At the r²SCAN level, Ag at the Σ9 (114)[1-10] symmetric tilt grain boundary in bcc Mo (one solute atom per 0.84 nm²) (remark: this method missed its lab check) shows a solute binding energy at the most stable site relative to a substitutional site in bulk Mo, negative if bound of -1.36 eV.
At the r²SCAN level, F segregated to the coincidence interface between Mo(110) and TiN(001) (energetically preferred interstitial site, solute coverage of one atom per 0.84 nm², surface unit cells matched 12:10, relative rotation 26.2°, -1.9% and -4.1% strain on TiN) (remark: not checked against measurements; an idealized interface, with no sites tried inside the TiN) shows an impurity segregation energy with respect to the substitutional position in bulk Mo (negative = attractive) of -3.24 eV.